Simulation summary

We ran DFT (r2SCAN) on the (001) face of monoclinic rhodium arsenide RhAs2 [P2_1/c] and found that its γ_surf is 1.13 J m⁻².
When ZrSn2O6 [Pbcn] is calculated with hybrid DFT (HSE06), the calculated VBM–CBM gap is 4.32 eV.
We ran hybrid DFT (HSE06) on sinoite (Si2ON2) and found that its calculated VBM–CBM gap is 6.61 eV.
We ran DFT (PBEsol) on the (112) face of monoclinic Zn12As7Te2 [C2/m] and found that its γ_surf is 0.42 J m⁻².
We ran DFT (r2SCAN) on tetragonal rubidium rhodium copper phosphide Rb2Rh2Cu4P5 [I4/mmm] and found that its net spin moment is 0.00 μB/atom.
When rhombohedral scandium indium oxide ScIn7O12 [R-3] is calculated with hybrid DFT (HSE06), the calculated band gap including spin-orbit coupling is 3.06 eV.
We ran G0W0 from r2SCAN on tetragonal Li2Ba4OF8 [P4/mmm] and found that its calculated electronic energy gap E_g in the G0W0 approximation is 5.51 eV.
We ran RPA, on RPBE's structures on the (31-1) face of monoclinic Ni3Pd4 intermetallic [C2/m] and found that its E_ads(H) from the RPA is -0.38 eV.
When Li2MgPd2 [I4/mmm] is calculated with DFT (r2SCAN), the atomic volume is 14.7 Å^3/atom.
When tetragonal copper zinc gallium telluride CuZn2GaTe4 [I-42m] is calculated with DD-RSH-CAM with spin-orbit coupling, the calculated smallest vertical gap relative to the band gap E_g, both from DD-RSH-CAM is 0.06 eV.
We ran DFT (r2SCAN) on Fe4GeSi [P4/nmm] and found that its mass density is 7.59 g/cm3, its crystal binding energy relative to isolated atoms is 4.54 eV/atom and its N(E_F) is 0.75 per eV per atom.
When monoclinic samarium tantalum carbide SmTa26C27 [Cm] is calculated with DFT (r2SCAN), the mass density is 13.88 g/cm3, the decomposition energy ΔE_d (compound minus competing phases) is 124 meV atom⁻¹ and the N(E_F) is 0.28 per eV per atom.
We ran r2SCAN+rVV10 on the (0001) face of trigonal Bi2Ge2Te5 and found that its γ_surf is 0.15 J m⁻².
When NbOF3 [Imm2] is calculated with r2SCAN+rVV10, the atomic volume is 12.8 Å^3/atom.
We ran DFT (r2SCAN) on the (120) face of orthorhombic titanium niobium rhenium boride TiNb3Re2B4 [Amm2] and found that its γ_surf is 3.55 J m⁻².
When the (10-10) face of hexagonal Ti4Si2N3 [P6_3/mmc] (slab: large) is calculated with RPBE, the ΔE_CO* (RPBE) is -0.85 eV.
We ran DFT (PBEsol) on Hf2TaNbC4 [R-3m] and found that its rigidity modulus is 214 GPa and its modulus of elasticity is 517 GPa.
When tetragonal LaScGeTe [P4_2/mmc] is calculated with DFT (r2SCAN), the ΔE_f is -1.24 eV/atom.
When Ni2Al4Se [R-3m] is calculated with DFT (r2SCAN) (remark: the magnetic order is undecided), the maximum local magnetic moment is 0.15 Bohr magnetons, the magnetization is 0.00 T, the absolute value of the spin polarization at E_F is 0.00 % and the energy by which FM order is favored over the best competing order is -4 meV per magnetic atom.
When rhombohedral LuAlTeS2 [R-3m] is calculated with HSE06+D3, the calculated smallest direct band-gap energy E_g,dir is 2.66 eV and the mass density is 5.13 g/cm3.
We ran r2SCAN+rVV10 on orthorhombic praseodymium thorium sulfide Pr2ThS5 [Pnma] and found that its atomic volume is 23.7 Å^3/atom.
When a neutral vacant N site in trigonal lithium titanium nitride Li2TiN2 [P-3m1] (nitrogen-rich environment) is calculated with r2SCAN+D4, the ΔE_f is 3.32 eV.
We ran DFT (r2SCAN) on Sc23TaSe24S24 [P1] and found that its rigidity modulus is 33 GPa and its modulus of elasticity is 84 GPa.
When monoclinic lanthanum molybdenum nitride LaMoN3 [C2/c] is calculated with DFT (r2SCAN), the B_0 is 90 GPa.